Simulation summary

| Crystal | Space group | Functional | Result |
|---|---|---|---|
| K$_2$PdPo$_2$ | Immm | r²SCAN+rVV10 | mean net atomic charge of K from Bader analysis 0.77 e; mean net atomic charge of Pd from Bader analysis -0.34 e; mean net atomic charge of Po from Bader analysis -0.60 e |
| Ca$_6$As$_3$O$_2$ | I4/mmm | r2SCAN | mean net atomic charge of Ca from Bader analysis 1.45 e; mean net atomic charge of As from Bader analysis -1.89 e; mean net atomic charge of O from Bader analysis -1.51 e |
| ZnGa$_4$ | P-42$_1$c | r2SCAN | mean net atomic charge of Zn from Bader analysis 0.02 e; mean net atomic charge of Ga from Bader analysis -0.01 e |
| CaPtSn$_2$ | P2$_1$/m | r2SCAN | mean net atomic charge of Ca from Bader analysis 1.44 e; mean net atomic charge of Pt from Bader analysis -1.54 e; mean net atomic charge of Sn from Bader analysis 0.05 e |
| Ce$_2$ReAl$_3$ | P6$_3$/mmc | r2SCAN | mean net atomic charge of Ce from Bader analysis 1.12 e; mean net atomic charge of Re from Bader analysis -3.17 e; mean net atomic charge of Al from Bader analysis 0.31 e |
| SrOs4Sb12 | Im-3 | r2SCAN | mean net atomic charge of Sr from Bader analysis 1.44 e; mean net atomic charge of Os from Bader analysis -0.70 e; mean net atomic charge of Sb from Bader analysis 0.11 e |
| NaTlBeCl$_4$ | P2$_1$/m | r²SCAN+rVV10 | mean net atomic charge of Na from Bader analysis 0.89 e; mean net atomic charge of Tl from Bader analysis 0.79 e; mean net atomic charge of Be from Bader analysis 1.72 e; mean net atomic charge of Cl from Bader analysis -0.85 e |
| C$_{12}$H$_8$Cl$_2$N$_2$O$_4$S | P-1 | r²SCAN+rVV10 | mean net atomic charge of C from Bader analysis 0.06 e; mean net atomic charge of H from Bader analysis 0.16 e; mean net atomic charge of O from Bader analysis -0.93 e; mean net atomic charge of N from Bader analysis -0.51 e; mean net atomic charge of S from Bader analysis 3.20 e; mean net atomic charge of Cl from Bader analysis -0.24 e |